Calculations on trigonal MoSiC2 [P3m1] (+3% uniaxial strain along [0001], other dimensions held) with SCAN yield a calculated band gap of 0.00 eV.

With GW (G0W0 from PBE), we obtain for GaAlSb2 [R3m] (at 0.5 GPa) a calculated band gap of 0.74 eV.

With r²SCAN, we obtain for orthorhombic ZrSiO4 [Cmmm] a calculated band gap of 1.93 eV. In the lab, ZrSiO4 (phase not stated) shows a band gap of 6.5 eV.

With PBE+D3(BJ), we obtain for hexagonal InB2Sb3 [P-6m2] a calculated band gap of 0.00 eV.

With GGA-PBE, we obtain for monoclinic Cd2Sn2S3Se [Cm] a calculated band gap of 0.18 eV.

Calculations on beta-Li2SO4 (-2% uniaxial strain along [010]) with HSE06@PBE yield a calculated band gap of 7.95 eV.

With HSE06@PBE, we obtain for 14H-SiC (+1.5% biaxial strain in the (10-10) plane) a calculated band gap of 2.54 eV. Experiment gives unstrained SiC (phase not stated) a band gap of 3.0 eV (298 K).

Calculations on a 2D form of BiSbSeTe2 (+3.2% uniaxial strain in its plane, at right angles to a shortest lattice vector) with HSE06@PBE yield a calculated band gap of 0.91 eV.